Computed values

LiMnCr2F8 (Cmm2); r²SCAN+U; E above hull 24 meV/atom; ρ 3.73 g/cm³
C4H22Cl3O10Pr (P-1); r²SCAN+rVV10; average electron effective mass 0.67 m_e